Ca6S2OCl6 (space group P-31m) by HSE06+D3 -> directional harmonic mean hole mass ⟨1/mh*⟩⁻¹ 1.479 m₀, enthalpy of mixing ΔH_mix from the P-3m1 end members Ca2SCl2 and Ca2OCl2 33.78 meV atom⁻¹
Ba2Ta2O7 (space group #12) by MGGAC (remark: doubtful) -> directional harmonic mean hole mass ⟨1/mh*⟩⁻¹ 2.677 m₀
BaSbAsP (space group #8) by r²SCAN -> directional harmonic mean hole mass ⟨1/mh*⟩⁻¹ 0.374 m₀, enthalpy of mixing ΔH_mix from the C2/m end members BaAs2P and BaSb2P 14.30 meV atom⁻¹
WMo2S6 (space group #8) by LDA -> directional harmonic mean hole mass ⟨1/mh*⟩⁻¹ 0.805 m₀
Zn5Te2SSe2 (space group #1) by WC -> directional harmonic mean hole mass ⟨1/mh*⟩⁻¹ 0.250 m₀
SrBi2HfO6 (space group #146) by r²SCAN -> directional harmonic mean hole mass ⟨1/mh*⟩⁻¹ 3.067 m₀
Mg2Cd2STe3 (space group #8) by TASK -> directional harmonic mean hole mass ⟨1/mh*⟩⁻¹ 0.463 m₀
Ca2Ag2Te2ICl (space group #12) by r2SCAN+D3(BJ) -> directional harmonic mean hole mass ⟨1/mh*⟩⁻¹ 0.571 m₀
Li2AgAsSe3S (space group #8) by GGA-PBEsol -> directional harmonic mean hole mass ⟨1/mh*⟩⁻¹ 1.238 m₀, polycrystalline shear modulus in the Voigt-Reuss-Hill approximation 9.97 GPa, Young's modulus (Voigt–Reuss–Hill average) 27.22 GPa, highest zone-center phonon frequency of the computed cell 424.4 1/cm, enthalpy of mixing ΔH_mix from the I-42m end members Li2AgAsS4 and Li2AgAsSe4 -0.730 meV atom⁻¹, Poisson's ratio from the Hill-averaged bulk and shear moduli 0.365
FrK2NbO4 (space group #121) by TASK -> directional harmonic mean hole mass ⟨1/mh*⟩⁻¹ 3.560 m₀
K4In4AsP3 (space group #1) by HSE06 -> directional harmonic mean hole mass ⟨1/mh*⟩⁻¹ 0.815 m₀, enthalpy of mixing ΔH_mix from the C2/m end members KInP and KInAs 1.342 meV atom⁻¹
MgSiPAs (space group I212121) by GLLB-SC -> directional harmonic mean hole mass ⟨1/mh*⟩⁻¹ 0.354 m₀
GeBiSbTe4 (space group #12), sheet, thickness 1 layer by LDA (remark: doubtful) -> directional harmonic mean hole mass ⟨1/mh*⟩⁻¹ 0.475 m₀
Mg4ZnS3Se2 (space group #8) by r²SCAN (remark: doubtful) -> directional harmonic mean hole mass ⟨1/mh*⟩⁻¹ 0.679 m₀
In2Al2GaP4As (space group #44) by r²SCAN -> directional harmonic mean hole mass ⟨1/mh*⟩⁻¹ 0.343 m₀, enthalpy of mixing ΔH_mix from the Imm2 end members In2Al3P4As and In2Ga3P4As -3.105 meV atom⁻¹
Sn2HfF8 (space group #12) by rVV10 -> directional harmonic mean hole mass ⟨1/mh*⟩⁻¹ 1.076 m₀
gallium tantalate (GaTaO4) (space group #109) by r2SCAN+D3(BJ)-ATM -> directional harmonic mean hole mass ⟨1/mh*⟩⁻¹ 1.897 m₀
K2MgSnTe4 (space group #121) by SCAN -> directional harmonic mean hole mass ⟨1/mh*⟩⁻¹ 0.649 m₀
ScAsO4 (space group Cmcm) by revTPSS (remark: doubtful) -> directional harmonic mean hole mass ⟨1/mh*⟩⁻¹ 2.722 m₀
Hf2Ti2SnS10 (space group #12), sheet, 2 ML by r2SCAN+D3(BJ) -> directional harmonic mean hole mass ⟨1/mh*⟩⁻¹ 0.335 m₀
MgMn2Cl6 (space group #12) by r²SCAN (remark: not the ground state; doubtful) -> directional harmonic mean hole mass ⟨1/mh*⟩⁻¹ 2.726 m₀
SiSe (space group Cmc21) by vdW-DF-cx -> directional harmonic mean hole mass ⟨1/mh*⟩⁻¹ 2.166 m₀
Y2Se2Te (space group #71) by GGA-PBEsol -> directional harmonic mean hole mass ⟨1/mh*⟩⁻¹ 0.299 m₀, polycrystalline shear modulus in the Voigt-Reuss-Hill approximation 22.51 GPa, Young's modulus (Voigt–Reuss–Hill average) 57.11 GPa, Poisson's ratio from the Hill-averaged bulk and shear moduli 0.268, longitudinal acoustic velocity (polycrystalline average) 3.776 km s⁻¹
Ca4Zn2Cd2As3P (space group Pm) by r²SCAN -> directional harmonic mean hole mass ⟨1/mh*⟩⁻¹ 0.654 m₀, enthalpy of mixing ΔH_mix from the P2/m end members Ca2ZnCdP2 and Ca2ZnCdAs2 3.913 meV atom⁻¹
ordered Rb0.5K0.5N3 (space group #97) by LDA -> directional harmonic mean hole mass ⟨1/mh*⟩⁻¹ 1.341 m₀, polycrystalline shear modulus in the Voigt-Reuss-Hill approximation 14.12 GPa, Young's modulus (Voigt–Reuss–Hill average) 37.20 GPa, highest zone-center phonon frequency of the computed cell 2121 1/cm, Poisson's ratio from the Hill-averaged bulk and shear moduli 0.317, longitudinal acoustic velocity (polycrystalline average) 4.373 km s⁻¹
GdSI (space group #59), sheet, thickness 1 layer by r2SCAN+D3(BJ) -> directional harmonic mean hole mass ⟨1/mh*⟩⁻¹ 0.459 m₀, largest on-site spin moment 6.768 Bohr magnetons
SrCa2V2O8 (space group #12) by HSE06 (remark: doubtful: two programs disagree under PBEsol) -> directional harmonic mean hole mass ⟨1/mh*⟩⁻¹ 2.538 m₀
Pb4SnGeBr12 (space group C2/m) by rVV10 -> directional harmonic mean hole mass ⟨1/mh*⟩⁻¹ 1.837 m₀, polycrystalline shear modulus in the Voigt-Reuss-Hill approximation 8.03 GPa, Young's modulus (Voigt–Reuss–Hill average) 21.11 GPa, highest zone-center phonon frequency of the computed cell 161.9 1/cm, Poisson's ratio from the Hill-averaged bulk and shear moduli 0.314
InMnGaF6 (space group P312) by HISS -> directional harmonic mean hole mass ⟨1/mh*⟩⁻¹ 1.670 m₀, largest on-site spin moment 4.495 Bohr magnetons
wurtzite-stannite Ag2ZnGeS4 by vdW-DF2 -> directional harmonic mean hole mass ⟨1/mh*⟩⁻¹ 0.462 m₀
SbAsN2O2 (space group #1) by vdW-DF2 -> directional harmonic mean hole mass ⟨1/mh*⟩⁻¹ 2.164 m₀, enthalpy of mixing ΔH_mix from the Cc end members SbNO and AsNO -9.152 meV atom⁻¹
Sn2PtSe6 (space group #162) by r²SCAN -> directional harmonic mean hole mass ⟨1/mh*⟩⁻¹ 0.382 m₀